Calculated properties

We ran HSE06 on r2SCAN geometries on α-Ga2O3 (R-3c) with Ce at 6.25% of the Ga positions and a dopant density of 2.6 × 10²¹ /cm³ (periodic array of neutral dopants, at the undoped r2SCAN lattice, no spin-orbit coupling) (remark: not checked against measurements; the valence band edge is ill-defined) and found that its theoretical mean energy of the lowest majority-spin impurity band in the gap (above the valence band edge) is 0.18 eV, its theoretical bottom of the lowest majority-spin impurity band in the gap (above the valence band edge) is -0.02 eV, its theoretical top of the lowest majority-spin impurity band in the gap (above the valence band edge) is 0.30 eV, its filling of the lowest majority-spin impurity band in the gap is 100 %, its share on Ce of the lowest majority-spin impurity band in the gap is 7 % and its share on Ce's neighbors of the lowest majority-spin impurity band in the gap is 45 %.
When 4H-SiC (space group P6₃mc) with 1.56% of the Si atoms replaced by V (7.6×10²⁰ cm⁻³) (periodic array of neutral dopants, site beside 4 C (quasi-cubic), at the undoped r2SCAN lattice, site symmetry m, no spin-orbit coupling) is calculated with LAK on r2SCAN geometries (remark: not checked against measurements; another form is close in energy, and other methods may prefer it), the theoretical mean energy of the lowest majority-spin impurity band in the gap (above the valence band edge) is 1.09 eV, the theoretical bottom of the lowest majority-spin impurity band in the gap (above the valence band edge) is 1.06 eV, the theoretical top of the lowest majority-spin impurity band in the gap (above the valence band edge) is 1.12 eV, the filling of the lowest majority-spin impurity band in the gap is 100 %, the share on V of the lowest majority-spin impurity band in the gap is 82 % and the share on V's neighbors of the lowest majority-spin impurity band in the gap is 4 %.